DFT results

| Compound | Space group | Theory | Bulk elastic modulus [GPa] |
|---|---|---|---|
| AsBi2H3Sr3Zn3 | R3 | LDA | 56 |
| CsZnSb | R3m | PBEsol | 24 |
| BaCaPF | P4/nmm | BEEF-vdW | 34 |
| Ca2O8Pb3 | C2/m | SevenNet-0 (machine-learned potential) | 88 |